Within PBEsol ΔSCF on r2SCAN+rVV10 geometries, an In atom (in C2H6In; bonded to 2 C, and to O of the surface) of the adsorbed product of the step InMe3 → InMe2* + Me* on Ru(0001), with a quarter layer of O in hcp hollows (2×2) (coverage 0.99 per nm²) (remark: its lab check passed, but had no case like this; its calibration, in a metal, may not carry over; the product may have lower forms) is found to have an In 3d5/2 binding energy (referenced to the Fermi level, calibrated to one measured line) of 445.29 eV.

Sc on Bi's site in rhombohedral Bi2Te3 (R-3m) (with the pure elements as reservoirs) was studied in r2SCAN+rVV10 with HSE06 band edges (remark: not checked against measurements), where its formation energy for E_F in the middle of the band gap equals -2.75 eV and its stable charge state q at midgap E_F equals 0.00 e.